DFT results

When Ir_Si in beta-Si3N4 (space group No. 176) (net charge +1 e) is calculated with r2SCAN, the distance between Ir and its nearest N neighbour is 1.84 angstrom, the Ir–N stretching force constant for the nearest N atom is 29.0 eV/Å², the Ir–N distance (2nd to 3rd nearest N atoms) is 1.93 angstrom, the bond-stretching force constant between iridium and each of its 2nd to 3rd closest nitrogen atoms is 18.2 eV/Å², the 4th shortest Ir–N interatomic distance is 1.97 angstrom and the Ir–N stretching force constant for the 4th nearest N atom is 13.3 eV/Å².